Calculated properties

[r²SCAN+U and HSE06] BaBiLaNiO₆ (P1): highest infrared-active longitudinal optical mode frequency = 612 1/cm
[HSE06 + spin-orbit coupling] As₃GeInZn (Cm): electrical conductivity per relaxation time σ/τ of the undoped material in its most conductive direction at room temperature = 0.0079 ×10¹⁸ per Ω m s, electrical conductivity per relaxation time σ/τ of the undoped material in its most conductive direction at 600 K = 0.26 ×10¹⁸ per Ω m s, electrical conductivity per relaxation time σ/τ of the undoped material in its most conductive direction at 900 K = 1.3 ×10¹⁸ per Ω m s, σ_2/τ (undoped, 300 K) = 0.0047 ×10¹⁸ per Ω m s, σ_2/τ (undoped, 600 K) = 0.15 ×10¹⁸ per Ω m s, σ_2/τ (undoped, 900 K) = 0.64 ×10¹⁸ per Ω m s
[r²SCAN + spin-orbit coupling] cubic CsPbF3 (Pm-3m), holes: peak thermoelectric power factor per relaxation time at room temperature = 2.3 ×10¹⁰ W/(m K² s), peak thermoelectric power factor per relaxation time at 600 K = 6.5 ×10¹⁰ W/(m K² s), peak thermoelectric power factor per relaxation time at 900 K = 12 ×10¹⁰ W/(m K² s)
[DFT-r2SCAN] Bi₂MgNi₂Ti (I4̄2d): √⟨u_c²⟩ of Mg at 298 K = 0.092 Å, rms vibrational amplitude of magnesium in a direction perpendicular to c at 298 K = 0.095 Å, √⟨u_c²⟩ of Ti at 298 K = 0.077 Å, rms vibrational amplitude of titanium in a direction perpendicular to c at 298 K = 0.075 Å, √⟨u_c²⟩ of Ni at 298 K = 0.079 Å, rms vibrational amplitude of nickel in a direction perpendicular to c at 298 K = 0.078 Å
[r²SCAN + spin-orbit coupling] HgZn2Te3 (Cc), holes (remark: The undoped crystal's own electrons and holes change the coefficient by 10 μV/K or more up to 10¹⁸ per cm³ at 900 K, and the second set's often at heavier doping and lower temperature too. Those values hang on the gap, and on giving electrons and holes the same relaxation time. r2SCAN usually makes a gap too narrow. HSE06 gives these bands a gap of 1.14 eV): peak thermoelectric power factor per relaxation time at room temperature = 5.3 ×10¹⁰ W/(m K² s), peak thermoelectric power factor per relaxation time at 600 K = 15 ×10¹⁰ W/(m K² s), peak thermoelectric power factor per relaxation time at 900 K = 28 ×10¹⁰ W/(m K² s)
[HSE06 + spin-orbit coupling] Ga₂Se₂Te (I4₁md), holes: Seebeck coefficient at 900 K and a carrier concentration of 1e+18 cm⁻³ = 653 uV/K, Seebeck coefficient at 900 K and a carrier concentration of 1e+19 cm⁻³ = 456 uV/K, Seebeck coefficient at 900 K and a carrier concentration of 1e+20 cm⁻³ = 271 uV/K, Seebeck coefficient at 900 K and a carrier concentration of 1e+21 cm⁻³ = 127 uV/K
[DFT-r2SCAN] Ca₃CuIrO₆ (C2/c), T = 600 K: phonon thermal conductivity = 1.8 W m⁻¹ K⁻¹, isotopically pure κ_ph = 1.8 W m⁻¹ K⁻¹, phonon thermal conductivity for a grain size of 100 nm = 1.7 W m⁻¹ K⁻¹, thermal diffusivity α (lattice only) = 0.57 mm²/s, constant-volume heat capacity = 3.19 MJ/(m³ K), heat-capacity-weighted relative anharmonic linewidth (% of phonon frequency) = 6.7
[DFT-r2SCAN] P₇Pd₁₂Sr₂ (P3̄), Sr 3d core level, reference: strontium, in space group 225: binding energy with respect to E_F = 132.54 eV, XPS chemical shift = -1.66 eV, initial-state contribution to the core-level shift = -1.98 eV, BE shift due to core-hole screening = 0.31 eV